DFT results

Calculations on Zn3BeTe4 (#215) with HSE06 yield a calculated energy gap of 2.73 eV.

With HSE06, we obtain for Pt2Se3 (#166) a calculated energy gap of 0.00 eV.

With r²SCAN, we obtain for ErPdGa (#62) (remark: 4f levels left out) a calculated energy gap of 0.00 eV.

Calculations on La2GdO3 (#71) with HSE06 yield a calculated energy gap of 0.00 eV.

Calculations on BaCaCoN2 (#129) with r²SCAN yield a calculated energy gap of 0.68 eV.

With HSE06, we obtain for ordered Mg0.5Cd0.5Te (#115) a calculated energy gap of 2.31 eV.

With HSE06, we obtain for SiSeS (#14) a calculated energy gap of 3.85 eV.

Calculations on Ge3Se4 (P212121) with r2SCAN+rVV10 yield a calculated energy gap of 0.65 eV.

With HSE06, we obtain for NaCl-type BaPo a calculated energy gap of 2.06 eV.

Calculations on FeCrTeO6 (P42nm) with HSE06 yield a calculated energy gap of 2.85 eV.

Calculations on Cu8Ga (I4/mmm) with r²SCAN yield a calculated energy gap of 0.00 eV.

When Nd2S3 (phase not stated) is measured, the band gap is 2.7 eV. With HSE06+D3, we obtain for Nd2S3 (#62) (remark: 4f levels left out) a calculated energy gap of 1.39 eV.

Calculations on Hf3SnO8 (#3) with HSE06 yield a calculated energy gap of 5.52 eV.

Calculations on Na2CaI4 (#65) with HSE06 yield a calculated energy gap of 4.96 eV.

With GW (G0W0 from r2SCAN), we obtain for Sr2P2Se6 (#14) a calculated energy gap of 3.85 eV.

Calculations on MnTi2O5 (#63) with HSE06 yield a calculated energy gap of 2.93 eV.